Calculated properties

Crystal, Symmetry, System, Method, Result
Mn₄Ti₃Ge₅O₂₀, "P1̄, triclinic", -, r²SCAN+U, enthalpy of formation -2.33 eV/atom
K4AgPO4, P21/m, -, r2SCAN meta-GGA, mass per unit volume 2.94 g/cm^3; energy relative to competing phases 57 meV/atom; crystal binding energy relative to isolated atoms 3.96 eV/atom
BaCu₂GeTe₄, "Ama2, orthorhombic", -, r²SCAN+rVV10, mass per unit volume 5.86 g/cm^3; energy relative to competing phases 99 meV/atom; crystal binding energy relative to isolated atoms 3.59 eV/atom
CdFe₂F₆, "P4₂/mnm, tetragonal", start: r²SCAN, spin-polarised G0W0@r²SCAN (with r²SCAN+U's spin-orbit coupling added), "r2SCAN+G0W0 band gap with SOC 3.21 eV; CBM spin splitting (G0W0+SOC, r²SCAN starting point) 0.00 eV; r2SCAN+G0W0+SOC separation between the conduction band edge and the lowest unoccupied d state 2.01 eV"